BaTa$_{2}$O$_{6}$ (space group P4/mmm), point defect $\mathrm{V_{Ta}}^{×}$, calculated in a cell of 36 atoms
functional: DFT-PBEsol
net spin magnetisation per cell: 5 μ_B
maximum spin magnetic moment on a single atom: 0.929 μ_B